Simulation summary

Calculations on NaLiBe<sub>2</sub>P<sub>2</sub> (P-3m1) with r2SCAN+rVV10 (remark: doubtful: it includes the strain energy of another functional's geometry) yield an energy of formation of -0.62 eV/atom. Calculations on Lu3InGaN5 (Imm2) with HSE06 yield an energy of formation of -1.04 eV/atom. With HSE06, we obtain for RhPt<sub>2</sub>Zn<sub>3</sub> (P4/mmm) (remark: doubtful: it includes the strain energy of another functional's geometry) an energy of formation of -0.68 eV/atom. With r2SCAN, we obtain for TiTaAu (P4/nmm) an energy of formation of -0.31 eV/atom. Calculations on Hg<sub>5</sub>ZnS<sub>2</sub>Te<sub>4</sub> (P3m1) with AM05 yield an energy of formation of -0.26 eV/atom. With LDA, we obtain for LaInSe2 (R-3m) (remark: doubtful: it includes the strain energy of another functional's geometry) an energy of formation of -1.28 eV/atom. Calculations on TiNbRu (I4mm) with r2SCAN yield an energy of formation of -0.48 eV/atom. Calculations on Cs<sub>5</sub>AgI<sub>4</sub> (I4/mmm) with r2SCAN-L yield an energy of formation of -1.45 eV/atom.